Formula & Space group & Case & Method & Ionization energy [eV] \\
\hline
In1 S2 Se2 Ta1 (0 0 1) & P2$_{1}$/c & 9.5 Å slab & DFT-r2SCAN & 5.1 \\